formula  system  theory  remark  result
(111) surface of silicon with every outermost atom terminated by a single fluorine atom  etch step (*Si)3SiF + H2O(g) → (*Si)3Si(OH) + HF(g) (H2O replacing F), 1.15 nm² surface cell  transition-state theory on HSE06-D3(BJ)//r2SCAN+rVV10 with a ωB97M-V cluster correction  r2SCAN+rVV10 missed its lab check on barriers  log base 10 of the number of barrier crossings per second per open site from the gas at 25 °C and 1 Torr -10.8; log base 10 of the number of barrier crossings per second per open site from the gas at 250 °C and 1 Torr -5.3; log base 10 of the number of barrier crossings per second per open site from the gas at 600 °C and 1 Torr -2.3; log10 of the rate constant in s⁻¹ for reaction from the adsorbed state at 25 °C -3.9; log10 of the rate constant in s⁻¹ for reaction from the adsorbed state at 250 °C 2.6
otherwise H-covered 4H-SiC(000-1)  reaction H(g) + SiH2Cl* → SiH2* + HCl(g) (abstraction by a radical) at a surface C atom, a neighbouring C bears H, 0.98 nm² cell  transition-state theory on r2SCAN+rVV10  this method missed its lab check on barriers  decadic logarithm of the rate of passage over the barrier (s⁻¹ per empty site) starting from gas at 1 Torr and 1100 °C 3.9; decadic logarithm of the rate of passage over the barrier (s⁻¹ per empty site) starting from gas at 1 Torr and 1350 °C 4.2; decadic logarithm of the rate of passage over the barrier (s⁻¹ per empty site) starting from gas at 1 Torr and 1600 °C 4.4
otherwise clean GaAs(001)-β2(2×4) surface  reaction PH3(g) + CH3* → PH2* + CH4(g) (exchange with a surface group; the molecule's H atom bonds to the surface group's C atom, and the rest of the molecule stays on the surface) at a surface Ga atom at the trench's edge, neighbouring As capped by H, 2.55 nm² simulation cell  transition-state theory on rev-vdW-DF2//r2SCAN+rVV10  not checked against measurements  decadic logarithm of the rate per available site in 1/s, from the gas phase over the barrier, at 1 Torr and 400 °C -4.3; decadic logarithm of the rate per available site in 1/s, from the gas phase over the barrier, at 1 Torr and 550 °C -3.1; decadic logarithm of the rate per available site in 1/s, from the gas phase over the barrier, at 1 Torr and 700 °C -2.2; log10 of the rate constant in s⁻¹ from the adsorbed state at 400 °C 1.7; log10 of the rate constant in s⁻¹ from the adsorbed state at 550 °C 3.6; log10 of the rate constant in s⁻¹ from the adsorbed state at 700 °C 4.9
Si0.5Ge0.5(100)-(2×1), with one H on each dimer atom  etch step (*Ge)2(*SiH)GeH + H2O(g) → (*Ge)2GeH(OH) + *SiH2 (H2O breaking the Ge-Si dimer bond), 1.22 nm² surface cell  transition-state theory on ωB97M-V//r2SCAN+rVV10  r2SCAN+rVV10 missed its lab check on barriers; one random arrangement of the alloy  log10 of the rate in s⁻¹ at which a free site reacts over the barrier with the gas at 1 Torr, 25 °C -22.2; log10 of the rate in s⁻¹ at which a free site reacts over the barrier with the gas at 1 Torr, 250 °C -11.4; log10 of the rate in s⁻¹ at which a free site reacts over the barrier with the gas at 1 Torr, 600 °C -5.5; log10 of the rate constant (s⁻¹) from the adsorbed state at 25 °C -16.7; log10 of the rate constant (s⁻¹) from the adsorbed state at 250 °C -4.5
α-cristobalite SiO2(101) slab with 4.9 single Si–OH groups per square nanometer of surface  reaction O-SiHCl2* + H → O-SiCl2* + H2 (hydrogen abstraction by a radical; following O-H* + SiHCl3 → O-SiHCl2* + HCl; the grafted Si is bonded to one O of the surface), 1.63 nm² supercell  transition-state theory on HSE06-D3(BJ)//r2SCAN+rVV10  not checked against measurements  decadic logarithm of the rate of passage over the barrier (s⁻¹ per empty site) starting from gas at 1 Torr and 100 °C 5.2; decadic logarithm of the rate of passage over the barrier (s⁻¹ per empty site) starting from gas at 1 Torr and 200 °C 5.4; decadic logarithm of the rate of passage over the barrier (s⁻¹ per empty site) starting from gas at 1 Torr and 300 °C 5.6
β-Si3N4(0001) surface with 6.0 NH2 groups and 6.0 NH groups per nm²  etch step (*N)2(*NH)Si(CH3) + HF(g) → (*N)2SiF(CH3)···*NH2 (HF adding across the Si-N back bond (to *NH)), 1.50 nm² surface cell  transition-state theory on RPBE//r2SCAN+rVV10  r2SCAN+rVV10 missed its lab check on barriers; a higher saddle may lie on the way  log base 10 of the number of barrier crossings per second per open site from the gas at 250 °C and 1 Torr -10.6; log base 10 of the number of barrier crossings per second per open site from the gas at 600 °C and 1 Torr -5.4; log10 of the rate constant in s⁻¹ for reaction from the adsorbed state at 25 °C -17.5; log10 of the rate constant in s⁻¹ for reaction from the adsorbed state at 250 °C -4.6; log10 of the rate constant in s⁻¹ for reaction from the adsorbed state at 600 °C 2.2
H-covered Ge(111)  reaction SnCl4(g) + H* → SnCl3* + HCl(g) (exchange with a surface group; the two bonds swap partners) at a surface Ge atom, 1.25 nm² cell  transition-state theory on r2SCAN+rVV10  not checked against measurements; a lower path may exist  decadic logarithm of the rate per available site in 1/s, from the gas phase over the barrier, at 1 Torr and 300 °C -8.1; decadic logarithm of the rate per available site in 1/s, from the gas phase over the barrier, at 1 Torr and 400 °C -6.5; decadic logarithm of the rate per available site in 1/s, from the gas phase over the barrier, at 1 Torr and 500 °C -5.4; log10 of the rate constant in s⁻¹ from the adsorbed state at 300 °C 0.6; log10 of the rate constant in s⁻¹ from the adsorbed state at 400 °C 2.5; log10 of the rate constant in s⁻¹ from the adsorbed state at 500 °C 3.9
clean InN(0001)-(2×2) surface with In adatoms  reaction H2O(g) → OH* + H* (dissociative adsorption; OH goes to the In rest atom and H to the In adatom) at an adatom and the nearest rest atom (bare In and bare In), 1.30 nm² surface cell  transition-state theory on HSE06-D3(BJ)//r2SCAN+rVV10  r2SCAN+rVV10 missed its lab check on barriers  decadic logarithm of the rate per available site in 1/s, from the gas phase over the barrier, at 1 Torr and 400 °C 2.6; decadic logarithm of the rate per available site in 1/s, from the gas phase over the barrier, at 1 Torr and 550 °C 2.6; decadic logarithm of the rate per available site in 1/s, from the gas phase over the barrier, at 1 Torr and 700 °C 2.6; log10 of the rate constant in s⁻¹ from the adsorbed state at 400 °C 5.8; log10 of the rate constant in s⁻¹ from the adsorbed state at 550 °C 7.0; log10 of the rate constant in s⁻¹ from the adsorbed state at 700 °C 7.9
HfF4(100) surface  ligand transfer F* + B(CH3)3 → CH3* + BF(CH3)2, which hands CH3 to a top Hf atom (originally bonded to 6 F), 1.52 nm² surface cell  transition-state theory on HSE06-D3(BJ)//r2SCAN+rVV10  r2SCAN+rVV10 missed its lab check on barriers; the products lie above the transition state  log10 of the rate in s⁻¹ at which a free site reacts over the barrier with the gas at 1 Torr, 150 °C -3.4; log10 of the rate in s⁻¹ at which a free site reacts over the barrier with the gas at 1 Torr, 250 °C -2.9; log10 of the rate in s⁻¹ at which a free site reacts over the barrier with the gas at 1 Torr, 350 °C -2.5; log10 of the rate constant (s⁻¹) from the adsorbed state at 150 °C 4.8; log10 of the rate constant (s⁻¹) from the adsorbed state at 250 °C 5.9; log10 of the rate constant (s⁻¹) from the adsorbed state at 350 °C 6.7
hydroxylated α-Al2O3(0001), with 15.3 bridging OH per nm²  reaction O-H* + InMe3 → O-InMe2* + CH4 (first ligand exchange), 1.37 nm² cell  transition-state theory on rev-vdW-DF2//r2SCAN+rVV10  r2SCAN+rVV10 missed its lab check on barriers  decadic logarithm of the rate per available site in 1/s, from the gas phase over the barrier, at 1 Torr and 100 °C 0.1; decadic logarithm of the rate per available site in 1/s, from the gas phase over the barrier, at 1 Torr and 200 °C -0.2; decadic logarithm of the rate per available site in 1/s, from the gas phase over the barrier, at 1 Torr and 300 °C -0.3; decadic logarithm of the rate per available site in 1/s, from the gas phase over the barrier, at 1 Torr and 400 °C -0.3; log10 of the rate constant in s⁻¹ from the adsorbed state at 100 °C 0.8; log10 of the rate constant in s⁻¹ from the adsorbed state at 200 °C 3.3
fluorinated monoclinic HfO2(-111), with 18.3 F per nm²  ligand transfer F* + In(CH3)3 → CH3* + InF(CH3)2, which hands CH3 to a top Hf atom (originally bonded to 5 F and 3 O), 1.31 nm² cell  transition-state theory on rev-vdW-DF2//r2SCAN+rVV10  r2SCAN+rVV10 missed its lab check on barriers; a barrierless path may exist; a lower path may exist; the products lie above the transition state; the starting site has a lower form; the surface is metastable, as it has a lower form  log10 of the rate in s⁻¹ at which a free site reacts over the barrier with the gas at 1 Torr, 150 °C -2.4; log10 of the rate in s⁻¹ at which a free site reacts over the barrier with the gas at 1 Torr, 250 °C -2.0; log10 of the rate in s⁻¹ at which a free site reacts over the barrier with the gas at 1 Torr, 350 °C -1.7; log10 of the rate constant (s⁻¹) from the adsorbed state at 150 °C 4.8; log10 of the rate constant (s⁻¹) from the adsorbed state at 250 °C 6.1; log10 of the rate constant (s⁻¹) from the adsorbed state at 350 °C 6.9